Calculated properties

| Crystal | System | Method | Remark | Core-level shift (CLS) of Al 2p3/2 relative to aluminum coordinated to 3 C in the free AlMe3 molecule [eV] | Initial-state part of the Al 2p3/2 shift (relative to Al bonded to 3 C in gaseous AlMe3) [eV] | Final-state (screening) part of the Al 2p3/2 shift (relative to Al bonded to 3 C in gaseous AlMe3) [eV] |
|---|---|---|---|---|---|---|
| amorphous Al2O3 with 7.2 OH per nm² | Al atom (bonded to 3 C, and to O of the surface) of intact adsorbed AlMe3, coverage 0.90 per nm² | r2SCAN ΔSCF on r2SCAN+rVV10 geometries | not checked against measurements; one small patch, and a learned potential made the glass; the surface is metastable, as it has a lower form; at best metastable, as a reacted form is lower; a bond of the surface opens | -2.34 | -1.32 | -1.02 |